Simulation summary

compound; space group; case; method; remark; result
magnesium oxide; -; Ti_Mg-Sc_Mg associate, charge +1, spin 1, about C2v symmetry, nucleus: Ti with 6 O at 2.13 to 2.16 Å, part of the defect and with the most spin; r2SCAN on HSE06 geometries; "transition-metal guests' couplings missed their lab check; the orbital term is left out, and may be large; in a test radical the isotropic part was over 25% off the all-electron value"; ⁴⁷Ti anisotropic hyperfine coupling b (A∥ = a + 2b) -5.30 MHz
aminated monoclinic HfO2(001), with 3.8 bridging NH2 and 3.8 bridging OH per nm²; -; "surface O atom (bonded to 2 Hf, and to Mo of the adsorbate; 0.1 Å below the adsorbate-free surface's top heavy atom) beside intact adsorbed MoF6, coverage 0.95 per nm²"; PBEsol ΔSCF on r2SCAN+rVV10 geometries; "its lab check passed, but had no case like this; the surface is metastable, as it has a lower form; at best metastable, as a reacted form is lower; less sure, as electrons probably drifted into a level that the hole pulls down"; "O 1s binding energy (referenced to the vacuum level of the adsorbate-free surface, calibrated to one measured line) 536.03 eV; E_B(O 1s) − E_B(substrate O 1s) 1.21 eV"
nickel monoaluminide; Pm3̄m, #221; H atom adsorption on the (110) surface, unreconstructed (5 4 1̄), [11̄1]-oriented steps, w = 10.5 Å, step-site H at 1 per 9.9 Å of step, coordination 1 Ni(edge) + 1 Al(edge); PBEsol; -; "height over the unrelaxed step-edge position, the lower of the 2 distinct values 0.91 angstrom; adsorbate height above the unrelaxed step edge (higher of 2 distinct values) 0.98 angstrom; horizontal offset from the bulk-terminated step edge towards the lower terrace, smallest of its 2 distinct values 0.36 angstrom; Δx from the unrelaxed step edge toward the lower terrace, highest of 2 distinct values 0.50 angstrom; minimum H–Ni separation (smallest of its 2 different values) 1.59 angstrom; nearest-neighbor H–Ni distance (larger of 2 distinct values) 1.62 angstrom"
hafnium carbide; Fm3̄m, #225; vacancy-mediated Ta diffusion, Hf-site species + V_Hf pair, chemical-potential range cut off by elemental precipitation or spontaneous vacancies, stability against other compounds not imposed; RPBE on r2SCAN geometries; "the same calculation in r2SCAN missed its lab check; diffusion in real samples may be far faster"; "diffusion activation energy at the equilibrium vacancy concentration under Hf-rich conditions 13.26 eV; diffusion activation energy at the equilibrium vacancy concentration under C-rich conditions 12.14 eV"
low quartz (silica); -; Cuᵢ-Sn_Si associate, charge 0, spin 1/2, about C1 symmetry, nucleus: O with 1 Si at 1.61 Å, 1 Cu at 1.97 Å and 1 Sn at 2.10 Å, 2.1 Å from the atom with the most spin; HSE06; this charge is never the stable one; "isotropic ¹⁷O hyperfine constant A_iso -16.6 MHz; anisotropic part b of the ¹⁷O hyperfine interaction (A∥ = a_iso + 2b) -1.59 MHz; ∫(ρ↑ − ρ↓) dV over the atom's Voronoi cell 0.008 electrons; s-orbital spin population in the atom's PAW sphere 0.002 electrons; spin-up minus spin-down p occupation in the atom's PAW sphere 0.005 electrons"
aluminum nitride; -; Y_Al-Li_Al associate, ground-state configuration in each charge state; HSE06; not checked against measurements; "defect relaxation volume in charge state -1 at E_F = E_VBM 14.3 Å^3; relaxation volume ΔV_rel of the -1 charge state, Fermi energy at the conduction band edge 7.3 Å^3; sensitivity of the defect formation energy to biaxial tensile strain in the (001) plane, charge state -1, electron chemical potential at the VBM -552 meV/%; rate of change of the formation energy with uniaxial-stress tensile strain along [100], q = -1, Fermi energy at the valence band edge, lowest value over orientations -200 meV/%; upper limit over orientations of the formation energy vs. tensile strain slope, uniaxial stress along [100], charge -1, Fermi energy at the valence band edge -188 meV/%"
amorphous In-Ga oxide (In:Ga = 3:1); -; "O atom (bonded to 4 In; 3.26 Å from the defect) at an O vacancy (charge 0; the missing O was bonded to 4 In; nearest metals In at 1.5 Å, In at 2.2 Å, In at 2.2 Å, In at 2.5 Å and In at 3.7 Å)"; r2SCAN; "not checked against measurements; a learned potential made the glass; with the core hole its sign may differ"; "initial-state O 1s core-level shift (CLS) from the mean O binding energy in the defect-free film -0.09 eV; change in the atom's initial-state O 1s binding energy on introducing the defect 0.16 eV"
α-aluminum oxide; -; Hᵢ-Ga_Al associate, spin-polarized, total moment 0 μB at charge state -1 and 1 μB at charge state -2; r2SCAN + one-dimensional multiphonon theory with HSE06 coupling; "from an extrapolated curve; such values missed their lab check badly, and real capture can be far faster"; direct nonradiative multiphonon electron capture cross section at T = 300 K, initial charge state -1 2.5e-21 cm²
gallium nitride; -; Li_Ga-In_Ga associate, charge -2, Cs symmetry, local vibrational mode: the 4th highest of 9, in a phonon gap; r2SCAN; its lab check passed, but had no case like this; mode frequency (harmonic) 516 cm^-1
cubic Y2O3; Ia-3; Fe on Y's site, on the Y site with 6 O neighbours at a mean 2.28 Å, net spin 5 μB at charge 0 and 4 μB at charge -1; DD-r2SCAN; "the host also self-traps holes; such values missed their lab check"; "vertical transition energy for radiative hole capture, initial charge state -1 2.80 eV; Franck-Condon photoionization energy for hole release from charge 0 5.44 eV"
heavily sulfur-doped 3C-SiC (F-43m, doping concentration 1.5×10²¹ cm⁻³, 3.12% Si-site substitution); -; periodically repeated neutral impurity with 3m point symmetry, at the pure host's r2SCAN lattice constants, SOC not included; LAK on r2SCAN geometries; not checked against measurements; "calculated mean energy of the in-gap impurity band above the valence band maximum 1.40 eV; calculated low-energy edge of the impurity band in the forbidden gap, measured from the VB top 1.07 eV; calculated upper edge of the dopant-induced band in the gap with respect to the valence-band maximum 1.52 eV; occupied fraction of the impurity-derived gap states 100 %; dopant (S) contribution to the in-gap defect band 24 %; total projected weight of the in-gap impurity states on S's neighbors 39 %"
MoSi2; I4/mmm; dissolved Cr, rich limits set by the pure elements or spontaneous vacancies, ignoring other compounds; r2SCAN; "this method missed its lab check; may not be converged with the cell's size; this route is in doubt"; "equilibrium E_a for Mo-vacancy-assisted diffusion from the ground-state site, Mo-rich 10.34 eV; activation energy for Mo-vacancy-mediated diffusion at equilibrium under Si-rich conditions, referenced to the most stable site 8.92 eV"